orthorhombic NaDyTi2O6 (Pmn21) by r²SCAN+U => ΔH_f -3.3 eV atom⁻¹
rhombohedral YFe2Al (01-15) (R-3m) by r2SCAN => work function φ 3.4 eV
triclinic Li2SbS3 (01-1) (P-1) by r2SCAN => E_surf 0.2 J/m2
half-Heusler TiRhSb (100) by r2SCAN (remark: may be polar) => E_surf 1.9 J/m2
orthorhombic CuS2 (Pnnm) by the RPA on a reaction (on r²SCAN's orbitals) => RPA average voltage vs. Li down to 0.05 V 2.20 V
ScNbN2 (P63/mmc) by HSE06 => computed minimum vertical gap between the valence and conduction bands 0.42 eV
half-Heusler MgPtSb (F-43m) by derived from the RPA on a second structure type (on r²SCAN's orbitals) => absolute value of ΔE_RPA relative to the PbFCl structure type 194 meV per atom
trigonal Ti3VGa2N2 (P3m1) by r2SCAN => maximum magnetic moment on an individual atom 0.85 Bohr magnetons, saturation magnetization 0.00 T, magnitude of the spin polarization at the Fermi level 0.00 %, energy change from FM to the most stable non-FM ordering -44 meV per magnetic atom
orthorhombic Mg2AsF (Pmmn) by HSE06 => computed minimum vertical gap between the valence and conduction bands 1.56 eV
tetragonal Ti2Ag (I4/mmm) by the RPA on the volume (on r²SCAN's orbitals) => RPA equilibrium volume 17.20 Å^3/atom
tetragonal SrB2Se4 (I422) by G0W0 from r²SCAN => computed direct–fundamental quasiparticle gap difference (G₀W₀, electron–hole interaction neglected) 0.29 eV
trigonal HfZr2C3 (P-3m1) by r2SCAN => bulk modulus B_0 235 GPa
tetragonal Ga2SiTe (I-42d) by r²SCAN+rVV10 => atomic volume 25 Å^3/atom
hexagonal LaCrGe3 (P63/mmc) by r2SCAN => modulus of rigidity (G) 56 GPa, Young's modulus E 136 GPa
tetragonal Ag2BeSnTe4 (I-4) by AMSET (on r²SCAN's bands) => electron drift mobility in the PV cell 335.6 cm²/Vs, μ_h in the photovoltaic cell 138.8 cm²/Vs
monoclinic LaFeGe2O7 (P21/c) by r²SCAN+U => net magnetic moment μ 0.0 μB/atom